DFT results

According to PET-OMat-S (machine-learned potential), orthorhombic Ni4Co2FeMn (Pmm2) (+1% strain applied along the [001] axis) has an energy relative to the unstrained cell of 0.443 meV/atom and a uniaxial stress, positive in tension of 1.289 GPa.